HSE06 hybrid DFT predicts that Na2TiWO6 [P31c] has a theoretical band gap Eg of 5.09 eV.

evGW0 predicts that Ga₂ZnSiN₄ [Pmn2₁] has a theoretical band gap Eg of 4.67 eV.